compound; space group; case; functional; remark; result
(111)-oriented Si slab terminated with one Cl per top atom and then given 5.2 F-for-Cl substitutions per nm²; -; recoil ejection of SiF from the surface, single trajectory, recoil energy 7.684 eV, whole SiF group kicked along the outward surface normal, 3 Si–Si bonds to the surface, group's Si atom 2.06 Å below the topmost atom, 1.15 nm² cell, 0 K; r2SCAN molecular dynamics; -; "increase in potential energy at t = 9.41 fs 0.90 eV; increase in potential energy at t = 19.96 fs 2.80 eV; increase in potential energy at t = 33.5 fs 4.57 eV; increase in potential energy at t = 49.78 fs 5.18 eV; increase in potential energy at t = 67.86 fs 5.52 eV; increase in potential energy at t = 90.69 fs 6.36 eV"
single In adatom on unpassivated Ti-terminated TiN(111); -; -; rev-vdW-DF2; "the same calculation in r2SCAN+rVV10 missed its lab check on barriers; the search for paths was incomplete; the program warned about an electronic state"; ΔE_hop, easy direction 0.094 eV
a single Ag adatom on hydroxylated α-Al2O3(0001), with 15.3 bridging OH per nm²; -; -; transition-state theory on rev-vdW-DF2 with r2SCAN+rVV10's prefactor; the same calculation in r2SCAN+rVV10 missed its lab check on barriers; "single-path hopping rate in the most favorable direction at 25 °C 2.5e+08 s⁻¹; single-path hopping rate in the most favorable direction at 100 °C 1.2e+09 s⁻¹; single-path hopping rate in the most favorable direction at 250 °C 7.6e+09 s⁻¹; single-path hopping rate in the most favorable direction at 400 °C 2.1e+10 s⁻¹"
the reaction CHCCHCHC* → CHCHC* + CHC* on Ir(100); -; -; harmonic transition-state theory on optB88-vdW//rev-vdW-DF2; the same calculation in rev-vdW-DF2 missed its lab check on barriers; "lg(k_fwd/s⁻¹) at 200 °C -3.1; lg(k_fwd/s⁻¹) at 300 °C -0.2; lg(k_fwd/s⁻¹) at 400 °C 1.9; log10 of the backward rate constant in site⁻¹ s⁻¹ at 300 °C and unit coverages 1.9"
interstitial H in amorphous In-Ga-Zn oxide (In:Ga:Zn = 3:1:1); -; 168-atom sample no. 2, Fermi level at the conduction band minimum, against ½H2; HSE06; "a learned potential made the glass; not checked against measurements"; formation energy of the charge -1 defect at its most stable site, with only hydrides counted in the -1 state 0.83 eV
gaseous SnH2(CO); -; name: carbonyldihydridotin; binary-encounter-Bethe (BEB) theory on G0W0 levels//ωB97X-D3(BJ); this method missed its lab check; peak value of the total electron ionisation cross-section Q_ion 8.44 Å²
CH2NCH2 adsorbed on Si-terminated NiSi2(111) precovered with 7.8 O per nm²; -; 1.15 nm² cell; rev-vdW-DF2; "the surface itself rearranges; the layer rearranges into a lower form than its reference; an adsorbed state may be short-lived; the layer has a lower arrangement that the search missed; the search may have missed a lower arrangement of the layer; may include a further rebuilding of the surface"; "smallest bond length between C of the adsorbate and Si of the surface 1.95 Å; smallest bond length between N of the adsorbate and Si of the surface 1.75 Å; carbon–hydrogen bond length in the adsorbate 1.10 Å; max. C-N bond length (adsorbate) 1.46 Å"
amorphous phase of In-Ga-Zn-O with 1:3:2 cation stoichiometry; -; O atom (bonded to 2 Ga and 1 Zn at 1.91 to 2.01 Å), sample 8, generated by quenching, no defect introduced; r2SCAN with semicore states; "such values missed their lab check; a learned potential made the glass"; ¹⁷O NMR quadrupolar coupling parameter C_Q 3.58 MHz
F_O defect in a-In-Ga-Zn-O with a cation ratio of In:Ga:Zn = 1:3:6; -; O site with Ga–O = 1.83 Å and Zn–O = 1.94, 1.94, 2.40 Å before defect formation; HSE06; "a learned potential made the glass; not checked against measurements; one site in one model"; Fermi level, counted upwards from the conduction band minimum, at which the ion takes two electrons and parts into a neutral O vacancy and a distant ion (charge +1) 0.37 eV
clean Co(0001); -; "surface Co atom (bonded to 9 Co, and to Al of the adsorbate; 0.2 Å below the adsorbate-free surface's top heavy atom) beside intact adsorbed AlCl3, adsorbate coverage of 1.19 per nm²"; RPBE ΔSCF on r2SCAN+rVV10 geometries; "its lab check passed, but had no case like this; its calibration, in a metal, may not carry over; at best metastable, as a reacted form is lower; about the mean of a spin-split line"; Co 2p3/2 core-level binding energy (CLBE, Fermi-level reference, aligned to one measured peak) 778.20 eV
amorphous SiO2 with 4.1 OH per nm²; -; "band of the Si-O stretch of O bonded to Hf and Si (mixed with the antisymmetric Hf-O stretch of O bonded to Hf and Si; the lower in wavenumber of 2 such; one mode per cell) at the reacting site before the step (O)2HfCl2* + H2O → (O)2HfCl(OH)* + HCl (earlier: HfCl4 binds at O-H and loses Cl as HCl, then the grafted group loses Cl as HCl to another O-H), 1.5 nm² cell"; PBEsol; "such values missed their lab check in r2SCAN+rVV10; one small patch, and a learned potential made the glass"; harmonic vibrational frequency 994 1/cm
the aqueous cleavage of the Si-O bond of Si(OH)2F-OSi(OH)3 (a cluster model of SiO2) by water; -; 4 further explicit waters, in pure water, associative path; ωB97M-V/SMD//B3LYP-D4; this method missed its lab check; "Gibbs energy of the third reaction intermediate (adduct) minus the summed Gibbs energies of the individual reactants at 25 °C 45.0 kJ mol⁻¹; relative Gibbs energy of TS4 (Si-O bond breaking, 25 °C, separated reactants set to zero) 48.0 kJ mol⁻¹; Gibbs free energy of the product complex relative to the separated reactants at 25 °C 22.7 kJ mol⁻¹"
hydroxylated wurtzite ZnO(0001), with 5.6 bridging OH per nm²; -; "surface Zn atom (bonded to 4 O; 1.3 Å below the adsorbate-free surface's top heavy atom; one of 3 alike) beside intact adsorbed SiH2I2, coverage 0.92 per nm²"; HSE06 ΔSCF on r2SCAN+rVV10 geometries; "its lab check passed, but had no case like this; the slab has an unscreened polarization field; the slab's own field lowers the top's lines by roughly 0.2 eV against the substrate's; its calibration, in a metal, may not carry over; at best metastable, as a reacted form is lower; a bond of the surface opens"; Zn 2p3/2 binding energy (referenced to the vacuum level of the adsorbate-free surface, calibrated to one measured line) 1024.71 eV
hexagonal palladium silicide; #189; vacancy-mediated migration of Ge, occupying the Pd lattice site, associated with a missing Pd atom; optB86b-vdW on r2SCAN geometries; "not checked against measurements; the host rearranges differently round the pair and the lone vacancy"; impurity–vacancy binding energy (positive if attractive) 0.41 eV
Ge_2O≡Ge dangling bond near the Ge(001)/Al2O3 interface; -; 0.9 Å into the Ge from interface 1, the upper (001) face of Ge against Al2O3, total charge -1, reaction: Ge-H + H in a bond of the channel → bare Ge + H2; HISS + transition-state theory with a kT/h prefactor; "one path at one site in one model; the reactants have a lower arrangement; not checked against measurements"; "log10 kf (kf in s⁻¹, ZPE-corrected) at 125 °C 4.9; log10 kf (kf in s⁻¹, ZPE-corrected) at 400 °C 8.4"
(0001) surface of InN, hydrogen-terminated away from the reaction site; -; "reaction GaCl3(g) + NH2* → NH(GaCl2)* + HCl(g) (exchange with a surface group; the two bonds swap partners) at a surface In atom, H on 3 of every 4 surface atoms, including a neighbouring In, 1.30 nm² slab cell"; HSE06-D3(BJ)//r2SCAN+rVV10; "not checked against measurements; other bonds change too; the surface rearranged as it relaxed"; "reaction energy from separated reactants to separated products -0.38 eV; energy of the adsorbed products relative to the separated reactants, before desorption -0.65 eV; energy of desorption of the gaseous product 0.27 eV"
otherwise clean InAs(001)-β2(2×4); -; reaction Cl* + H* → HCl(g) (recombinative desorption) at a threefold atom at the trench's edge and the dimer atom that it bears (In-Cl and As-H), 2.96 nm² cell; transition-state theory on r2SCAN+rVV10; "this method missed its lab check on barriers; the products lie above the transition state"; "log k (base 10, s⁻¹), 400 °C 5.4; log k (base 10, s⁻¹), 550 °C 6.8; log k (base 10, s⁻¹), 700 °C 7.8"
ZrS2-supported SnSSe layer (S-Sn-Se upward) in AbC AcB registry; -; stacking listed bottom to top, anions in uppercase, layers strained to a common in-plane lattice constant; optB86b-vdW; "not checked against measurements; sensitive to the choice of valence shells"; d_int (distance between the layers' facing atomic planes) 2.937 Å
initially clean Au(100) after adsorption of 0.7 F atoms per nm²; -; reaction HF(g) → F(surface) + 1/2 H2(g), lateral cell area of 1.34 nm²; r2SCAN+rVV10; this method missed its lab check; avg. reaction energy, zero to current coverage 0.55 eV
hexagonal gallium nitride; -; Mn–Cd defect pair (Mn_Ga–Cd_Ga), charge +1, spin 1, about Cs symmetry, nucleus: Ga with 4 N at 1.92 to 2.02 Å, 3.19 Å from the atom with the most spin, mean of 2 alike; HSE06; -; "CQ(⁶⁹Ga) 23.6 MHz; asymmetry parameter η 0.20; spin-up minus spin-down electron count in the atom's Voronoi cell 0.008 electrons; l = 0 projected spin population in the atom's PAW sphere 0.003 electrons; integrated p spin density inside the atomic PAW sphere 0.006 electrons"
amorphous phase of In-Ga-Zn-O with 1:2:1 cation stoichiometry; -; Ga atom (bonded to 5 O at 1.87 to 2.01 Å), sample 7, generated by quenching, no defect introduced; r2SCAN with semicore states; "such values missed their lab check; a learned potential made the glass"; ⁷¹Ga NMR quadrupolar coupling parameter C_Q -26.0 MHz
Ti(CH3)Cl3 + SiH2I2 → TiCl3I + SiH2ICH3 TS (ligand exchange, gas phase); -; singlet pathway; ωB97X-D3(BJ); -; "unsigned imaginary frequency νi 132 1/cm; r_Ti–Si (extra reactant–reactant bond) 2.65 Å; Mayer bond index of the additional Ti–Si bond joining the two reactants 0.39; r_Ti–H (extra reactant–reactant bond) 1.98 Å; Mayer bond index of the additional Ti–H bond joining the two reactants 0.26; sum of Hirshfeld atomic charges Σq over the fragment from reactant 1 -0.08 e"
an O vacancy with added H and OH near the interface of SiO2 on Si(001) (model 3); -; 5.6 Å into the amorphous SiO2 from interface 1; HISS; "one site in one model; a lower structure may be missing; not checked against measurements"; "binding energy (positive if bound) relative to a free H atom and a free OH radical (charge 0 before and after) 7.90 eV; binding energy (positive if bound) relative to a free H atom and a free OH radical (Fermi level at mid-gap of Si) 7.90 eV; binding energy (positive if bound) relative to a free H atom and a free OH radical (Fermi level at the CBM of Si) 7.90 eV"
amorphous Ga-Zn mixed oxide with a molar Ga-to-Zn ratio of 1:5; -; "O atom (bonded to 1 Ga and 2 Zn; 3.93 Å from the defect) at interstitial H (charge +1; as a hydroxyl; nearest metals Zn at 2.4 Å, Zn at 2.5 Å, Zn at 2.6 Å, Zn at 2.6 Å and Ga at 2.8 Å)"; r²SCAN; "such values missed their lab check; a learned potential made the glass"; "¹⁷O NMR quadrupolar coupling parameter C_Q -3.95 MHz; electric field gradient asymmetry parameter 0.88"
amorphous phase of In-Ga-Zn-O with 1:4:1 cation stoichiometry; -; "Zn atom (neighbours O at 1.93, 1.98 and 2.00 Å; H at 1.70 Å; nearest metal Ga at 2.98 Å; 1.7 Å from the defect) at an O vacancy holding one H (charge -1; as H on metal; the missing O was bonded to 2 Ga and 1 Zn; nearest metals Ga at 1.3 Å, Ga at 1.7 Å, Zn at 2.1 Å, Ga at 3.0 Å and Ga at 3.5 Å)"; r²SCAN; "such values missed their lab check; a learned potential made the glass; metals trap two of the electrons, and in HSE06 such forms are almost never as stable as charge +1"; "⁶⁷Zn quadrupolar coupling constant C_Q -13.9 MHz; electric field gradient asymmetry parameter 0.73"
near-interface Si vacancy in Si3N4/Si(001); -; site with 4 bonded Si neighbours, 9.3 Å into Si from interface 1; TASK; "one site in one model; a nearby site is lower; a lower state of another sort isn't counted; the same calculation in HSE06 missed its lab check"; U_eff (q = +1) 0.35 eV
gaseous SeMe(NEt2); -; name: (diethylamido)(methyl)selenium; G0W0@ωB97X-D3(BJ)//ωB97X-D3(BJ); not checked against measurements; "IE of occupied level 15, numbered from the top with degenerate levels merged 20.2 eV; IE of occupied level 16, numbered from the top with degenerate levels merged 20.9 eV; IE of occupied level 17, numbered from the top with degenerate levels merged 22.9 eV; IE of occupied level 18, numbered from the top with degenerate levels merged 23.8 eV; IE of occupied level 19, numbered from the top with degenerate levels merged 24.4 eV; IE of occupied level 20, numbered from the top with degenerate levels merged 28.0 eV"
orthorhombic titanium monosilicide; #62; vacancy-mediated migration of Pt, substituting for Ti, with an Ti vacancy partner, cell setting b < c < a; PBEsol on r2SCAN geometries; not checked against measurements; impurity–vacancy binding energy (positive if attractive) 0.51 eV
Mo(PF3)4* → Mo(PF3)3* + PF3* on the Mo/N-terminated β-Mo2N(001) surface; -; -; harmonic transition-state theory on r2SCAN+rVV10//rev-vdW-DF2; the same calculation in rev-vdW-DF2 missed its lab check on barriers; "lg(k_fwd/s⁻¹) at 200 °C 12.3; lg(k_fwd/s⁻¹) at 300 °C 12.4; lg(k_fwd/s⁻¹) at 400 °C 12.5; log10 of the backward rate constant in site⁻¹ s⁻¹ at 300 °C and unit coverages 11.2"
amorphous In-Ga mixed oxide with a molar In-to-Ga ratio of 1:2; -; "Ga atom (bonded to 4 O; 3.84 Å from the defect) at an O vacancy (charge 0; the missing O was bonded to 3 Ga; nearest metals Ga at 1.6 Å, Ga at 1.7 Å, Ga at 2.3 Å, Ga at 2.9 Å and Ga at 3.1 Å)"; HSE06 on r2SCAN geometries; "such values missed their lab check; a learned potential made the glass"; ⁷¹Ga NMR quadrupolar coupling parameter C_Q 11.8 MHz
the second transition state in the aqueous cleavage of the Si-Si bond of SiH2(NH2)-SiH3 (a cluster model of silicon-rich nitride) by OH⁻; -; "3 further explicit waters, etchant at 1 mol/L, associative path; at this point: Si-Si breaks"; ωB97M-V/SMD//B3LYP-D4; -; "Wiberg bond order (WBO) of the silicon–silicon bond to the leaving group 0.25; IAO partial charge of the central Si 1.24 e; IAO charge q(Si) of the leaving atom -0.26 e"
CH3CH2CHC* → CH3CHCHC* + H* on Pt(111); -; -; rev-vdW-DF2; this method missed its lab check; activation energy (Ea) relative to the adsorbed reactant state 0.84 eV